At the LDA on r²SCAN+rVV10 geometries level, an unsupported 6-cation-layer (010) slab cleaved from ferroelectric o-ZrO₂ (Pca21) (polar axis c, 2×1 cell, bare, doped with 2 Al for Zr and 1 O vacancy per 54 Å² cell, dopants in the second cation layer) (remark: not checked against measurements) shows an E_sol(Al) w.r.t. α-Al₂O₃ and monoclinic ZrO₂ of 0.725 eV per Al and a doping-induced change in the vacuum level difference (dopant-side surface minus opposite surface) of -0.42 eV.
According to r²SCAN+rVV10, a substrate-free ultrathin film of anatase-type TiO₂ (parent space group I41/amd, (101) orientation, 6 cation layers) (2×1 cell, bare, doped with 2 Al for Ti and 1 O vacancy per 39 Å² cell, dopants in the outermost cation layer) (remark: not checked against measurements) has a solution energy (taking up corundum and giving off rutile TiO2) of 0.763 eV per Al and a doping-induced change in the vacuum level difference (dopant-side surface minus opposite surface) of -0.50 eV.
At the PBEsol on r²SCAN+rVV10 geometries level, a free-standing (001) film of 6 cation layers cut from antipolar orthorhombic (Pbca) HfO2 (indexed on a 10.0 × 5.2 × 5.0 Å cell, bare, doped with 2 Al for Hf and 1 O vacancy per 52 Å² cell, dopants in the middle layers) (remark: not checked against measurements; the doped film is only metastable) shows an E_sol(Al) w.r.t. α-Al₂O₃ and monoclinic HfO₂ of 1.311 eV per Al and an absolute change on doping in the vacuum-level difference between the two faces of 0.39 eV.
According to LDA on r²SCAN+rVV10 geometries, a free-standing (100) nanosheet of β-Ga₂O₃ (C2/m) containing 6 layers of cations (indexed on a 12.2 × 3.0 × 5.8 Å cell, 2×1 cell, bare, doped with 1 Al for Ga per 35 Å² cell, dopants in the middle layers) (remark: not checked against measurements) has a solution energy (taking up corundum and giving off β-Ga2O3) of 0.116 eV per Al and an absolute change on doping in the vacuum-level difference between the two faces of 0.10 eV.